Calculated properties

Zr2CS MAX phase (space group P63/mmc); r2SCAN; Zr 4d partial density of states at the Fermi level per eV per Zr atom 0.31; C 2p partial density of states at the Fermi level per eV per C atom 0.030; S 3p partial density of states at the Fermi level per eV per S atom 0.031
monoclinic Ba3 Ga4 Mg2 (space group C2/m, #12); r2SCAN; occupation n_5p per Ba atom 6.0; occupied Ba 5p band centre relative to EF -14.04 eV; occupation n_4s per Ga atom 1.4; occupied Ga 4s band centre relative to EF -5.92 eV; occupation n_4p per Ga atom 3.0; occupied Ga 4p band centre relative to EF -1.71 eV